{"compound": "CoFeSc₂GaO₇", "space_group": "Pmma", "method": "r2SCAN+U", "largest atomic moment [μB]": 3.81, "magnetisation [T]": 0.00, "lead of parallel spins over the best other order [meV per magnetic atom]": -126}
{"compound": "ThZrNbSb", "space_group": "P2₁/m", "method": "DFT (r2SCAN)", "formation energy [eV per atom]": -0.5}